{"formula": "LiIr", "sg": "P-6m2", "xc": "r2SCAN", "remark": "not checked against measurements", "Li s contribution to the projected density of states at the Fermi level [%]": 3, "Li p contribution to the projected density of states at the Fermi level [%]": 1, "Ir s contribution to the projected density of states at the Fermi level [%]": 2, "Ir p contribution to the projected density of states at the Fermi level [%]": 3, "percentage Ir d character of the projected density of states at the Fermi level [%]": 90}
{"formula": "6R-CaSi2", "xc": "r2SCAN", "remark": "not checked against measurements", "Ca s contribution to the projected density of states at the Fermi level [%]": 4, "Ca p contribution to the projected density of states at the Fermi level [%]": 1, "percentage Ca d character of the projected density of states at the Fermi level [%]": 28, "Si s contribution to the projected density of states at the Fermi level [%]": 13, "Si p contribution to the projected density of states at the Fermi level [%]": 45, "percentage Si d character of the projected density of states at the Fermi level [%]": 8}